Computed values

When Nb3Si2 (space group P4/mbm) is calculated with HSE06 hybrid DFT, the electronic DOS in a window of about ±0.2 eV centered on the Fermi energy is 0.487 states/eV per atom.
We ran r2SCAN meta-GGA on Fe₂Co₃Ni₄ (space group C2/m) and found that its electronic DOS in a window of about ±0.2 eV centered on the Fermi energy is 0.660 states/eV per atom, its spin polarization near the Fermi level is -59.60 % and its highest spin magnetic moment among all atomic sites is 3.041 μ_B.
When the (110) surface of Zr3RhN (space group Cmcm) (9.4 Å film) is calculated with r2SCAN meta-GGA, the electronic DOS in a window of about ±0.2 eV centered on the Fermi energy is 0.813 states/eV per atom.
When C54 TiSi2 (space group Fddd) is calculated with rMS-RPBEl, the electronic DOS in a window of about ±0.2 eV centered on the Fermi energy is 0.354 states/eV per atom.
When a NiAg₂Zn₅(100) slab (space group I4/mmm) (thickness t = 10.0 Å) is calculated with HSE06 hybrid DFT, the electronic DOS in a window of about ±0.2 eV centered on the Fermi energy is 0.222 states/eV per atom.
When a SrLa₄Se₅(110) slab (space group I4/mmm) (thickness t = 12.1 Å) is calculated with DFT (PBEsol), the electronic DOS in a window of about ±0.2 eV centered on the Fermi energy is 0.603 states/eV per atom.
We ran r2SCAN meta-GGA on a (11-20) film of YNi2Ga (about 12 Å thick (on the ordered crystal's own axes), with Al for the outermost Ga) and found that its electronic DOS in a window of about ±0.2 eV centered on the Fermi energy is 0.686 states/eV per atom.
We ran DFT (PBEsol) on NdAlH6 (space group R-3m) and found that its electronic DOS in a window of about ±0.2 eV centered on the Fermi energy is 0.968 states/eV per atom, its spin polarization near the Fermi level is 100 % and its highest spin magnetic moment among all atomic sites is 2.883 μ_B.
When a sheet of GeBiTe₃ (space group P2₁/m) (1 monolayer) is calculated with DFT-LDA (remark: doubtful), the electronic DOS in a window of about ±0.2 eV centered on the Fermi energy is 0.564 states/eV per atom.
We ran r2SCAN meta-GGA on an IrB(112̄0) slab (space group P6̄m2) (thickness t = 10.6 Å) and found that its electronic DOS in a window of about ±0.2 eV centered on the Fermi energy is 0.433 states/eV per atom.
We ran r2SCAN+rVV10 on the (100) surface of NbRhNi (space group Amm2) (17.3 Å film) and found that its electronic DOS in a window of about ±0.2 eV centered on the Fermi energy is 0.639 states/eV per atom.
We ran DFT (PBEsol) on the (110) surface of NbW2Mo4 (space group Fmmm) (5.1 Å film) and found that its electronic DOS in a window of about ±0.2 eV centered on the Fermi energy is 1.053 states/eV per atom.